Computed values

[optB88-vdW] full-Heusler GeRu2Ti: density of electronic states g(E) within roughly 0.2 eV on either side of the Fermi level = 0.062 states/eV per atom
[MN12-SX] Cu2Ge2STe3 in R3m, #160: calculated band gap = 0.00 eV
[DFT (PBEsol)] BrHSTl2 in P4mm, #99: cell volume per atom = 24.8 Å³ per atom
[hybrid DFT (HSE06)] FePt2Ni in P4/mmm, -0.5% biaxial strain in the (001) plane: magnetic moment = 1.41 Bohr magnetons per atom
[MACE-MPA-0+D3(BJ) (machine-learned potential)] laitakarite (Bi4Se3) in R-3m, -3% uniaxial strain along [1-100] (remark: without LO-TO splitting): ω_max(Γ) = 161 cm^-1
[DFT (r2SCAN)] I4K2Pb in C2/m, #12 (remark: doubtful): harmonic mean of the directional hole effective masses = 1.000 m_e
[DFT (r2SCAN)] PdSi2 in Fm-3m, #225, constrained to the NiSi2 lattice: density of electronic states g(E) within roughly 0.2 eV on either side of the Fermi level = 0.244 states/eV per atom, mean magnitude of the group velocity on the Fermi surface = 6.196 10⁵ m/s
[DFT (PBEsol)] Ta3GaC2 in P63/mmc: elastic tensor component C33 = 388.5 GPa, elastic tensor component C44 = 175.1 GPa, ν_VRH = 0.233, speed of sound (longitudinal, polycrystalline) = 5.785 km s⁻¹, v_t (polycrystal) = 3.413 km s⁻¹, Debye temperature from elastic constants = 479.6 K
[HSEsol+SOC] AgGaTe4Zn2 in I-42m, #121: calculated direct band gap = 1.282 eV
[DFT (PBEsol)] CdHgZn2Se4 in R3m (remark: without LO-TO splitting): ω_max(Γ) = 222 cm^-1
[DFT (LDA)] BrCl2F6K3 in C2/m, #12 (remark: doubtful): harmonic mean of the directional hole effective masses = 3.278 m_e
[DFT (r2SCAN)] Al8CoFeMn2 in I4/mmm, #139 (remark: doubtful; without LO-TO splitting): ω_max(Γ) = 449 cm^-1
[GAM] CaZnGe in P63/mmc (remark: doubtful: it relaxed to a cell whose proportions differ from the given one's by over 8%): E_f = -0.15 eV per atom
[DFT (PBEsol)] AgLaPb in P63mc, #186: lowest optical phonon frequency at Γ (imaginary shown as negative) = 67.27 cm^-1
[PET-OMAD-S (machine-learned potential)] AlN3ScY in P3m1, #156: cell volume per atom = 11.2 Å³ per atom
[DFT (r2SCAN)] PbGe3O8 in Cmmm: density = 7.332 g/cc, mean nearest-neighbour (NN) spacing = 1.916 Å, unit cell dimension a = 6.361 Å, unit cell dimension b = 6.517 Å, lattice parameter c = 6.044 Å, avg. NN distance at the Pb site (6 neighbors) = 2.115 Å
[HISS] La4CuAu2Ge in Pmm2: cell volume per atom = 27.6 Å³ per atom
[DFT (PBEsol)] AlNbW in I4mm, #107: incompressibility = 192 GPa
[r2SCAN+D3(BJ)] GaMg3Sr in Cmcm, #63 (remark: doubtful: it includes the strain energy of another functional's geometry): E_f = -0.16 eV per atom
[DFT (r2SCAN)] CuAl in P6/mmm: density of electronic states g(E) within roughly 0.2 eV on either side of the Fermi level = 0.268 states/eV per atom
[DFT (LDA)] B19 IrMo, (001)-plane biaxial strain: -1%: calculated band gap = 0.00 eV [measured: unstrained IrMo (Pmma): band gap = 0 eV (a metal, no gap)]
[DFT (PBEsol)] AgCu2SbSe4 in I-42m, #121: density of electronic states g(E) within roughly 0.2 eV on either side of the Fermi level = 0.224 states/eV per atom, isotropic shear modulus μ (Hill approximation) = 18.30 GPa, VRH-averaged elastic modulus E = 50.13 GPa, elastic tensor component C11 = 79.17 GPa, elastic tensor component C12 = 58.58 GPa, elastic tensor component C13 = 56.29 GPa
[DFT (r2SCAN)] CaNiSe2 in Cmcm, #63 (remark: without LO-TO splitting): ω_max(Γ) = 316 cm^-1
[DFT (PBEsol)] CCo3Ta8 in P422, #89: density of electronic states g(E) within roughly 0.4 eV on either side of the Fermi level = 0.831 states/eV per atom, isotropic shear modulus μ (Hill approximation) = 105.7 GPa, VRH-averaged elastic modulus E = 277.9 GPa, elastic tensor component C11 = 394.4 GPa, elastic tensor component C12 = 204.0 GPa, elastic tensor component C13 = 161.0 GPa